Simulation summary

PdGaO2 (11-20) surface (space group R-3m), 4.4 Å film | r²SCAN | mean NN distance: 1.901 Å | separation of the film's two opposite outermost atomic planes: 2.976 Å | shortest interatomic distance: 1.827 Å
HfTiBi (001) surface (space group Pnma), 9.1 Å film | r²SCAN+SOC | density of states N(E) averaged over approximately E_F ± 0.2 eV: 0.938 states/eV per atom
SrCaZn2O4 (space group Pmn2_1) | r²SCAN | average volume per atom: 12.9 Å³/atom
SnGe4SiN8 (space group I-4), neutral germanium monovacancy, 28-atom cell, from the pure elements | GGA-PBEsol | defect formation enthalpy ΔH_f: 8.03 eV
alpha-quartz SiO2 (space group P3_221), selenium replacing oxygen, 1 in 18 | HSE06 | a: 5.051 Å | c-axis lattice parameter: 5.560 Å | doped-site bond distance d_avg, averaged over the 2 nearest neighbours: 2.237 Å | volumetric strain based on volume per atom: 6.443 %
BaCa4Mg (space group P4/mmm), lead replacing magnesium, 1 in 4 | MACE-MPA-0 (machine-learned potential) | ΔE_sub: -1.11 eV
Sc3InAl4N8 (space group Cm), neutral aluminum monovacancy (site 2 of 4), 32-atom cell, from the pure elements | HSE06 (remark: doubtful: it includes the strain energy of another functional's geometry) | defect formation enthalpy ΔH_f: 8.91 eV
Hf2NbC3 (space group I4/mmm), neutral hafnium monovacancy, 30-atom cell, from the pure elements | PET-MAD-S 1.6 (machine-learned potential) | defect formation enthalpy ΔH_f: 7.73 eV